Calculated properties

When Mo2As3 in C2/m (r2SCAN structure, axes b < c < a) is calculated with r2SCAN + SOC + Boltzmann transport with a constant mean free path (remark: not checked against measurements), the transverse orbital magnetoresistance Δρ/ρ (averaged over three axes, with field times mean free path at 100 T nm) is 2.2 %, the transverse orbital magnetoresistance Δρ/ρ (averaged over three axes, with field times mean free path at 1000 T nm) is 73 %, the longitudinal orbital magnetoresistance Δρ/ρ (averaged over three axes, with field times mean free path at 100 T nm) is 1.0 % and the longitudinal orbital magnetoresistance Δρ/ρ (averaged over three axes, with field times mean free path at 1000 T nm) is 26 %.

When an unsupported 6-cation-layer ZrO₂ (100) slab cleaved from the antipolar Pbca phase (indexed on a 10.1 × 5.3 × 5.1 Å cell, with 2 H2O taken up on each face per 27 Å² cell) is calculated with r2SCAN+rVV10 (remark: not checked against measurements), the spacing between cation layers 1 and 2 (counted from the surface, mean of both faces) is 2.322 Å, the spacing between cation layers 2 and 3 (counted from the surface, mean of both faces) is 2.707 Å and the spacing between cation layers 3 and 4 (counted from the surface, mean of both faces) is 2.327 Å.

When yttrium substituted on the hafnium site at the 180° domain wall on (110) in ferroelectric Pca2_1 Hf₀.₅Zr₀.₅O₂ (with the tetragonal pattern reversed and the polar layers in register, cations ordered in planes that alternate along c, charge -1, defect at (0.5, 0.5, 0) of the non-polar parent's cell, one defect per 74 Å² of wall, wall moving with oxygen crossing the cation plane) is calculated with HSE06 on r2SCAN+rVV10 geometries (remark: not checked against measurements; depends on the cell's width), the barrier for the same area of wall without the defect is 0.283 eV.

When Si replacing Ru at the Σ7 (321) symmetric tilt boundary about [1̄11] in CsCl-type RuAl (substituting on the most open Ru site, one solute atom per 1.00 nm²) is calculated with r²SCAN (remark: not checked against measurements), the segregation energy from a substitutional site in bulk RuAl (negative if bound) is -0.13 eV.

When an O atom (bonded to 1 In and 2 Zn; to 2 In and 1 Zn without the defect; 2.90 Å from the defect) at an O vacancy holding two H (charge 0; as two H on metals; the missing O was bonded to 3 In and 1 Zn; nearest metals In at 2.1 Å, In at 2.1 Å, In at 2.1 Å, In at 3.3 Å and In at 3.8 Å) in amorphous indium gallium zinc oxide with an atomic ratio of In:Ga:Zn = 4:1:1 is calculated with LAK on r2SCAN geometries (remark: such values missed their lab check; a learned potential made the glass; includes a lasting rearrangement of the glass), the quadrupole coupling C_Q of ¹⁷O is 2.37 MHz.

We ran B2GP-PLYP-D3(BJ)//ωB97X-D3(BJ) on the gas-phase EI fragmentation SiHF₂I + e⁻ → [SiHF₂]⁺ + I + 2e⁻ (remark: not checked against measurements) and found that its thermochemical threshold energy at 0 K is 11.67 eV.

When interstitial Fe in ZnInGaO4 in R3m (ordered model, charge +3, 5 unpaired electrons, no free-carrier scattering, 1e20 defects/cm³) is calculated with r2SCAN + T-matrix and Boltzmann transport (remark: this method missed its lab check on dopants that give free carriers; the defect's scattering is probably a little low; leaves out scattering by the defect's spin or reorientation; the real, disordered material conducts heat much less well), the mean phonon-defect scattering rate (0.5 THz) is 0.059 ns⁻¹, the mean phonon-defect scattering rate (1 THz) is 1.0 ns⁻¹, the mean phonon-defect scattering rate (1.5 THz) is 7.8 ns⁻¹, the mean phonon-defect scattering rate (2 THz) is 110 ns⁻¹, the mean phonon-defect scattering rate (3 THz) is 130 ns⁻¹ and the mean phonon-defect scattering rate (4 THz) is 160 ns⁻¹.

When ZnTe (F-43m) is measured, the defect level above the valence band is 277 meV (for Au, acceptor). When Au incorporated on the Zn sublattice in ZnTe in No. 216 is calculated with r2SCAN+rVV10 with HSE06 band edges (remark: spin-orbit coupling matters here, and is left out; less sure for a partly filled d or f shell; this method missed its lab check), the transition level above valence band (0/-1) is 0.32 eV and the transition level below conduction band (0/-1) is 2.01 eV.

We ran ωB97M-V//r2SCAN+rVV10 on F₂ on hydroxylated m-HfO₂ (1̄11) with 2.3 on-top OH, 2.3 bridging OH and 2.3 co-adsorbed H₂O molecules per nm² (coverage 0.76 per nm², intact) (remark: not checked against measurements; at best metastable, as a reacted form is lower in r2SCAN+rVV10) and found that its adsorption energy (negative if bound) is 0.16 eV.

When a free-standing Hf₀.₅Zr₀.₅O₂ slab (parent phase: polar orthorhombic Pca21, orientation: (101), cation layers: 8) (polar axis c, Hf and Zr in alternate planes, with 1 × (O replaced by 2 F) on each face per 37 Å² cell) is calculated with HSE06 on r2SCAN+rVV10 geometries (remark: not checked against measurements; it may have no barrier to the lower form; only metastable; the k-mesh can miss a band edge), the ionisation energy (polarization's positive face) is 7.41 eV, the ionisation energy (polarization's negative face) is 9.40 eV, the electron affinity (polarization's positive face) is 3.05 eV, the electron affinity (polarization's negative face) is 5.04 eV and the calculated band gap (counting any surface states) is 4.36 eV.

When indium as a solute on the (111) face of Cu in No. 225 (unreconstructed, with the B step (close-packed, with a triangular microfacet), on the vicinal (332) surface with terraces 11.7 Å wide, one In per 7.6 Å of step) is calculated with r2SCAN+rVV10 on rescaled PBEsol geometries (remark: not checked against measurements; sensitive to the k-mesh), the binding energy to the step (from its best terrace site to its best step site, positive if it gathers at steps) is 0.18 eV, the change in the step energy per length (on moving the In from the terrace to the step) is -24 meV/Å, the log10 of the ratio of its best step site's occupancy to its best terrace site's (dilute Boltzmann estimate at 25 °C) is 3.0, the log10 of the ratio of its best step site's occupancy to its best terrace site's (dilute Boltzmann estimate at 200 °C) is 1.9 and the log10 of the ratio of its best step site's occupancy to its best terrace site's (dilute Boltzmann estimate at 400 °C) is 1.3.

When [Ga(H₂O)₆]³⁺ + H₂PO₄⁻ ⇌ [Ga(H₂PO₄)(H₂O)₅]²⁺ + H₂O in water (ligand, in any protonation state: phosphate) is calculated with PBE0-D3(BJ)/SMD//B3LYP-D4 with no outer waters (remark: the same calculation in ωB97M-V/SMD missed its lab check; the method's mean absolute error on like measurements is 8.8 log units), the log10 of the binding constant at 25 °C is 11.9.